Calculated properties

Within DFT-HSE06, the (100) surface of Ag2 Ge1 Mg1 O4 (I-4, no. 82) (7.5 Å slab) is found to have a computed E_gap of 2.09 eV. Within MACE-MPA-0 (machine-learned potential), a neutral missing Ge atom (VGe) (site 2 of 7) in C1 Ge13 (I-4m2, no. 119) (28-atom supercell, C-rich conditions) is found to have a formation energy of 1.89 eV.